Simulation summary

Q: What does LAK give for calcite-type GaBO3 (R-3c)?
A: The enthalpy of formation is -2.4 eV/atom.

Task: estimate the DFT-PBEsol result for monoclinic NaV$_{2}$O$_{4}$ (C2/c, monoclinic) (remark: in its own antiferromagnetic order).
Answer: magnetization M 0.0 Bohr magnetons per atom